Computed values

With MACE-MPA-0 (machine-learned potential), we obtain for In2AlAs3 [P-3m1] a lowest zone-center optical phonon frequency (negative if imaginary) of 57.06 cm^-1. Calculations on VRuGa [I4mm] with DFT-PBEsol yield a lowest zone-center optical phonon frequency (negative if imaginary) of 189.2 cm^-1. Calculations on alpha-Li2IrO3 with SevenNet-l3i5 (machine-learned potential) yield a lowest zone-center optical phonon frequency (negative if imaginary) of 95.21 cm^-1. Calculations on Pb3CdSSe3 [Imm2] with rVV10 yield a lowest zone-center optical phonon frequency (negative if imaginary) of 25.79 cm^-1.